Computed values

| Crystal | Space group | System | Functional | Result |
|---|---|---|---|---|
| tetragonal Zr4PtCu | No. 97 | - | r²SCAN-L | V/N 19.8 A^3/atom |
| tetragonal CuAgHgI4 | No. 82 | - | rVV10 | V/N 35.5 A^3/atom |
| Mg2Pt3Si | R-3m | - | GGA-PBEsol | electronic DOS in a window of about ±0.2 eV centered on the Fermi energy 0.259 states/eV per atom; arithmetic mean of the Voigt and Reuss shear moduli 74.20 GPa; VRH-averaged elastic modulus E 194.0 GPa; C11 298.7 GPa; C12 105.3 GPa; C13 97.14 GPa |
| Pt2AuMg3 | P4/mmm | at 3 GPa | vdW-DF-C09 | V/N 15.8 A^3/atom |